Simulation summary

Within SCAN, Ca2TiSnO6 (space group P4/mmm, #123) is found to have a hole effective mass (harmonic mean over directions) of 1.186 m_0.

Within PET-MAD-S 1.6+D3(BJ) (machine-learned potential), ScInAlN3 (space group Cm, #8) (-1.2% biaxial strain in the (001) plane) is found to have an E(ε) − E(0) of 3.830 meV atom⁻¹ and a half-trace of the in-plane stress tensor (compression negative) of -4.924 GPa.